{"formula": "Th₃O₄S₂", "sg": "P4/nmm", "xc": "the Wannier-Mott model (on r2SCAN's masses and permittivity)", "remark": "by the Wannier-Mott model", "calculated exciton binding energy included in the optical gap [eV]": 0.11}
{"formula": "MgAl₂S₄", "sg": "Fd-3m", "xc": "GGA-PBE", "ΔHf [eV atom⁻¹]": -1.19}